Computed values

InMe3 adsorbed on zinc-blende ZnS(110), with one H2S for each top Zn, a third of them split into SH and H, adsorbed without dissociation, 0.82/nm²
functional: r2SCAN+rVV10
shortest bond from adsorbate In to surface S: 2.77 Å
largest change in In-C bond length on adsorption: 0.042 Å